DFT results

Calculations on Si diffusion along the coherent interface of W(001) with TiN(001) (matched at 1:1 surface cells, rotated by 0°, TiN strained by 5.9% and 5.9%) with RPBE (remark: the same calculation in r2SCAN missed its lab check; an idealized interface) yield a migration barrier of the pair of substitutional Si and a vacancy on W sites (along [010]) of 2.50 eV and a migration barrier of the pair of substitutional Si and a vacancy on W sites (along [-100]) of 2.50 eV.